Formula & Space group & Functional & Result \\
\hline
La2PtZn7 & P-4m2 & DFT-r2SCAN & electric field gradient V$_{zz}$ at La -3.58 ×10²¹ V/m²; lanthanum electric field gradient (EFG) asymmetry parameter 0.52; magnitude of the La quadrupole coupling constant 17.8 MHz; highest nuclear quadrupole resonance frequency of lanthanum 3.71 MHz \\
lanthanum rhodium fluoride LaRhF$_6$ & #148 & DFT-r2SCAN & electric field gradient V$_{zz}$ at F 14.1 ×10²¹ V/m²; fluorine electric field gradient (EFG) asymmetry parameter 0.09 \\
titanium tungsten phosphide TiW$_3$P$_4$ & #6 & DFT-r2SCAN & electric field gradient V$_{zz}$ at Ti 1.89 ×10²¹ V/m²; titanium electric field gradient (EFG) asymmetry parameter 0.58; magnitude of the Ti quadrupole coupling constant 11.3 MHz; highest nuclear quadrupole resonance frequency of titanium 2.34 MHz \\
Cr2Pd6Au & Fmmm & DFT-r2SCAN & electric field gradient V$_{zz}$ at Cr 1.91 ×10²¹ V/m²; chromium electric field gradient (EFG) asymmetry parameter 0.46; magnitude of the Cr quadrupole coupling constant 6.94 MHz; highest nuclear quadrupole resonance frequency of chromium 3.59 MHz \\